Calculated properties

gas-phase conversion of SiH$_{2}$Cl$_{2}$ to SiH$_{2}$BrCl via protonolysis by HBr with release of HCl by CCSD(T)//ωB97X-D3(BJ) → reaction enthalpy at 298 K 4.5 kJ/mol